Simulation summary

Compound & Space group & Theory & Result \\
\hline
CoNiRhIr & R3m & r2SCAN & ρ × λ (worst axis) 25.7 ×10⁻¹⁶ Ω m² \\
V$_{2}$CrRh & P4/mmm & r2SCAN & E$_{form}$ -0.2 eV/atom \\